the tetragonal Cu1 Ge2 Pt1 Sr1(100) surface (I4̄m2) (slab thickness = 8.6 Å) was studied in r²SCAN, where its electron work function equals 3.8 eV.
A (110) film of ScAuZnAl (about 9 Å thick) was studied in HSE, where its electron work function equals 4.2 eV.
Within r2SCAN+rVV10, the tetragonal Cu2 Ni1 Si1(100) surface (I4̄m2) (slab thickness = 5.4 Å) is found to have an electron work function of 4.9 eV.
the tetragonal Co2 Fe1 Ni2 Pt5(110) surface (P4/mmm) (slab thickness = 3.8 Å) was studied in GGA-PBEsol, where its electron work function equals 5.3 eV.